First-principles data

With DFT-PBEsol, we obtain for Na2HI in P4/mmm a D_calc of 2.672 g/cm³, an avg. NN distance rNN of 2.984 Å, an avg. distance from I to its 6 NNs of 3.001 Å and an avg. distance from H to its 6 NNs of 3.001 Å. With DFT-PBEsol, we obtain for NiOsAl2 in P4/mmm a D_calc of 9.924 g/cm³, an avg. NN distance rNN of 2.545 Å, an avg. distance from Os to its 8 NNs of 2.545 Å and an avg. distance from Ni to its 8 NNs of 2.545 Å. Calculations on rock-salt SrSe in Fm-3m (+0.75% uniaxial strain along [001]) with DFT-PBEsol yield a D_calc of 4.627 g/cm³, an avg. NN distance rNN of 3.095 Å, a shortest center-to-vertex distance in the Se coordination polyhedron of 3.095 Å, a maximum first-shell bond length around selenium of 3.121 Å and a strain averaged over the two transverse directions of -0.091 %. Measurements on unstrained SrSe (NaCl type, Fm-3m) find a density of 4.53 g/cm³ (calculated (X-ray) density). With DFT-PBEsol, we obtain for CaCu5-type LaCu5 a D_calc of 8.315 g/cm³, an avg. NN distance rNN of 2.578 Å, a unit-cell parameter a of 5.094 Å, a lattice constant c of 4.058 Å and a ⟨d⟩ from the La site to its 18 NNs of 3.151 Å. Measurements on it find a = 5.17, c = 4.12 Å (Zn5Ca type). With DFT-PBEsol, we obtain for CsRb2I3 in P-3m1 a D_calc of 4.406 g/cm³, an avg. NN distance rNN of 3.790 Å, a unit-cell parameter a of 6.231 Å, a lattice constant c of 7.673 Å, an avg. distance from Cs to its 8 NNs of 3.837 Å and an avg. distance from Rb to its 8 NNs of 3.816 Å. Calculations on WSiAs in P4/nmm with DFT-r2SCAN yield a D_calc of 10.30 g/cm³, an avg. NN distance rNN of 2.565 Å, a unit-cell parameter a of 3.472 Å, a lattice constant c of 7.675 Å and a ⟨d⟩ from the W site to its 9 NNs of 2.644 Å. Calculations on ordered CdTe0.5Se0.5 in P-4m2 with DFT-PBEsol yield a D_calc of 5.750 g/cm³, an avg. NN distance rNN of 2.695 Å, an avg. distance from Te to its 4 NNs of 2.788 Å and an avg. distance from Se to its 4 NNs of 2.664 Å. Calculations on cubic Laves phase LaAl2 in Fd-3m with DFT-PBEsol yield a D_calc of 4.895 g/cm³, an avg. NN distance rNN of 3.013 Å, a unit-cell parameter a of 8.059 Å and a ⟨d⟩ from the La site to its 16 NNs of 3.378 Å. Experiment gives LaAl2 (Fd-3m) a density of 4.74 g/cm³ (X-ray density) and a = 8.18 Å (C15 (Cu2Mg type), diffraction). Calculations on Al3P2N in Imm2 with DFT-PBEsol yield a D_calc of 2.639 g/cm³, an avg. NN distance rNN of 2.066 Å, a unit-cell parameter a of 3.593 Å, a length of lattice vector b of 10.93 Å, a lattice constant c of 5.029 Å and a ⟨d⟩ from the N site to its 4 NNs of 1.969 Å. Calculations on CaAg in P4/mmm with DFT-PBEsol yield a D_calc of 5.104 g/cm³, an avg. NN distance rNN of 3.150 Å, an avg. distance from Ca to its 12 NNs of 3.312 Å and an avg. distance from Ag to its 12 NNs of 3.312 Å. With DFT-PBEsol, we obtain for CsCl-type PdMg a D_calc of 6.981 g/cm³, an avg. NN distance rNN of 2.723 Å, a unit-cell parameter a of 3.145 Å and a ⟨d⟩ from the Mg site to its 8 NNs of 2.723 Å. In the lab, it shows a = 3.12 Å (B2). With DFT-PBEsol, we obtain for hcp metallic lithium a D_calc of 0.570 g/cm³. In the lab, Li (P63/mmc) shows a density of 0.544 g/cm³ (hcp, 78 K, X-ray diffraction). With DFT-PBEsol, we obtain for fluorite-type AuGa2 (-1.2% uniaxial deformation along [001]) a D_calc of 9.927 g/cm³, an avg. NN distance rNN of 2.634 Å, a shortest center-to-vertex distance in the Ga coordination polyhedron of 2.634 Å, a maximum first-shell bond length around gallium of 2.634 Å and a strain averaged over the two transverse directions of 0.544 %. With DFT-PBEsol, we obtain for CdTe (cadmium(II) telluride) (under biaxial strain of +0.5% in the (001) plane) a D_calc of 5.805 g/cm³, an avg. NN distance rNN of 2.815 Å, a shortest center-to-vertex distance in the Te coordination polyhedron of 2.815 Å, a maximum first-shell bond length around tellurium of 2.815 Å and a (001) out-of-plane strain of -0.681 %. Experimentally, unstrained CdTe (F-43m) has a density of 5.86 g/cm³ (300 K). Calculations on W2IrAg in Pmm2 with DFT-PBEsol yield a D_calc of 18.29 g/cm³, an avg. NN distance rNN of 2.753 Å, a unit-cell parameter a of 2.755 Å, a length of lattice vector b of 4.486 Å, a lattice constant c of 4.904 Å and a ⟨d⟩ from the Ag site to its 12 NNs of 2.780 Å. With DFT-PBEsol, we obtain for Pt3Au in Pm-3m a D_calc of 20.99 g/cm³, an avg. NN distance rNN of 2.797 Å, a unit-cell parameter a of 3.956 Å, an avg. distance from Pt to its 12 NNs of 2.797 Å and an avg. distance from Au to its 12 NNs of 2.797 Å.